{"compound": "bare Cu(111)", "system": "surface Cu atom (bonded to H and 9 Cu; 0.1 Å above the adsorbate-free surface's top heavy atom) beside intact adsorbed SiHMe3, coverage 1.14 per nm²", "method": "r2SCAN on r2SCAN+rVV10 geometries", "Bader charge of Cu (ground state) [e]": 0.05, "Bader charge of Cu (with the core hole, counting its charge) [e]": 0.55}